Calculated properties

YC (space group C2/m), (010) face, 7.0 Å thin film
functional: r²SCAN
mean density of states in a window of roughly ±0.2 eV centred on E_F: 0.589 states/eV per atom

AlAsS4 (space group I-4)
functional: GW (G0W0@PBEsol)
calculated energy band gap: 3.22 eV

V3Rh2Pt (space group P4/mmm), (110) face, 7.6 Å thin film
functional: r2SCAN+rVV10+SOC
mean density of states in a window of roughly ±0.2 eV centred on E_F: 1.182 states/eV per atom

ScZrSnC (space group P-3m1), Lu substituting for Sc, 1 in 8
functional: PET-OMAD-S (machine-learned potential)
energy of substitution: 0.39 eV

wattersite CrHg5O6
functional: MS2
calculated largest energy gap near the Fermi level: 1.047 eV
calculated HOMO-LUMO energy gap ΔE_HL: 1.047 eV

tetragonal SrTiO3, substitutional Pt on the Ti site (PtTi), 1 of 8 replaced
functional: HSE06
remark: doubtful: it includes the strain energy of another functional's geometry
energy of substitution: 8.49 eV

In3Ga2N5 (space group Cm), substitutional Si on the N site (SiN) (site 2 of 5), 1 of 15 replaced
functional: HSE06
remark: doubtful: a hybrid seldom loses a moment, so this one has probably kept a false state from its start
total spin moment per cell: 0.001 μB
highest spin magnetic moment among all atomic sites: 0.000 μB

FeRhAl2 (space group P4/mmm), (110) face, 6.2 Å thin film
functional: BEEF-vdW
mean density of states in a window of roughly ±0.2 eV centred on E_F: 0.720 states/eV per atom
spin polarization ratio near the Fermi energy: -49.83 %
highest spin magnetic moment among all atomic sites: 2.168 μB